Computed values

SiSbAsO7 in P63 (at 20 GPa) was studied in rev-vdW-DF2, where its hole mass (harmonic mean over directions) equals 1.427 m_e.
monoclinic ordered Si$_{0.5}$Ge$_{0.5}$O$_2$ in P2$_1$/c was studied in mBJ, where its hole mass (harmonic mean over directions) equals 1.528 m_e.
Within r2SCAN, rhombohedral Al1 In1 O3 in R$\bar{3}$ is found to have a hole mass (harmonic mean over directions) of 2.196 m_e.
rhombohedral ordered MgGe$_{0.5}$Sn$_{0.5}$O$_3$ in R3 was studied in r2SCAN, where its hole mass (harmonic mean over directions) equals 1.859 m_e.
Within r2SCAN, trigonal Ag2 Bi1 Ga1 O4 in P$\bar{3}$m1 is found to have a hole mass (harmonic mean over directions) of 1.733 m_e.
Within rev-vdW-DF2, orthorhombic B5 In3 N8 in Pmm2 (remark: doubtful) is found to have a hole mass (harmonic mean over directions) of 0.323 m_e.
Within GLLB-SC, orthorhombic Cs2 Se3 in Cmc2$_1$ is found to have a hole mass (harmonic mean over directions) of 3.069 m_e.
Sc3Ga2N5 in C2/m (-0.75% biaxial strain in the (001) plane) was studied in WC, where its hole mass (harmonic mean over directions) equals 0.468 m_e.
An atomically thin sheet of ordered Cd$_{0.25}$Mg$_{0.75}$O was studied in RPBE, where its hole mass (harmonic mean over directions) equals 1.701 m_e.
γ-P$_3$N$_5$ (under biaxial strain of -2.4% in the (001) plane) was studied in revTPSS, where its hole mass (harmonic mean over directions) equals 0.994 m_e.
Within PBEsol, Al3InP4 in P-43m (+1% biaxial strain in the (001) plane, other dimensions held) is found to have a hole mass (harmonic mean over directions) of 0.341 m_e, an energy relative to the unstrained cell of 2.355 meV/atom and a mean in-plane stress, positive in tension of 1.745 GPa.
Within PBEsol, orthorhombic ordered SrHf$_{0.5}$Ti$_{0.5}$O$_3$ in Pmm2 ((010) biaxial strain, ε$_∥$ = +3%, ε$_⊥$ = 0) (remark: doubtful) is found to have a hole mass (harmonic mean over directions) of 1.453 m_e.
Within PBEsol, monoclinic ordered Ga$_{0.75}$Al$_{0.25}$N in Pm is found to have a hole mass (harmonic mean over directions) of 0.575 m_e.
Within PBEsol, trigonal ordered ZnS$_{0.5}$Se$_{0.5}$ in P3m1 is found to have a hole mass (harmonic mean over directions) of 0.333 m_e.
Within PBEsol, M'-YTaO4 in P2/c (+1% uniaxial strain along [010]) is found to have a hole mass (harmonic mean over directions) of 2.232 m_e.
MgZnSn2O6 in R3 (-0.75% biaxial strain in the (0001) plane) was studied in PBEsol, where its hole mass (harmonic mean over directions) equals 1.940 m_e, its energy relative to the unstrained cell equals 1.397 meV/atom and its mean in-plane stress, positive in tension equals -2.682 GPa.
elpasolite Cs2NaYF6 in Fm-3m was studied in r2SCAN (remark: doubtful), where its hole mass (harmonic mean over directions) equals 6.386 m_e.
Within revPBE, tetragonal ordered Cs$_{0.5}$K$_{0.5}$F in P4/mmm (remark: doubtful) is found to have a hole mass (harmonic mean over directions) of 1.565 m_e.
Within PBE, Ruddlesden–Popper Sr$_3$Ti$_2$O$_7$ in I4/mmm is found to have a hole mass (harmonic mean over directions) of 1.434 m_e.
Within PBE, monoclinic F5 Ge2 O1 in C2/m (remark: doubtful) is found to have a hole mass (harmonic mean over directions) of 2.190 m_e.
orthorhombic ordered GeZr$_{0.5}$Ti$_{0.5}$O$_3$ in Amm2 was studied in PBE, where its hole mass (harmonic mean over directions) equals 0.843 m_e.
monoclinic Ga5 In1 N6 in Cm was studied in PBE, where its hole mass (harmonic mean over directions) equals 0.388 m_e.
Within mBJ, rutile-type VF$_2$ (under biaxial strain of -1% in the (001) plane) is found to have a hole mass (harmonic mean over directions) of 4.410 m_e and a largest spin moment on one atom of 2.759 μB.
Sc2InGaN4 in Pmm2 (+1% biaxial strain in the (001) plane) was studied in PBE, where its hole mass (harmonic mean over directions) equals 0.625 m_e, its energy relative to the unstrained cell equals 2.753 meV/atom and its mean in-plane stress, positive in tension equals 3.972 GPa.